Calculated properties

MgY3N [Pm-3m], neutral Mg vacancy, 40-atom cell, from the pure elements by optB88-vdW (remark: doubtful: it includes the strain energy of another functional's geometry) → formation energy 2.3 eV